Simulation summary

Q: What does r2SCAN give for Ru impurity in tantalum monocarbide (TaC) (Fm-3m, no. 225) (rich limits from the elemental reference phases or the onset of spontaneous vacancy formation, neglecting secondary compound phases) (remark: this method missed its lab check)?
A: The Ta-rich equilibrium activation enthalpy of diffusion via V_Ta, with its most stable site as the zero of energy is 7.11 eV, the activation energy for C-vacancy-mediated diffusion at equilibrium under Ta-rich conditions, referenced to the most stable site is 5.31 eV, the activation energy for Ta-vacancy-mediated diffusion at equilibrium under C-rich conditions, referenced to the most stable site is 6.48 eV and the C-rich equilibrium activation enthalpy of diffusion via V_C, with its most stable site as the zero of energy is 7.20 eV.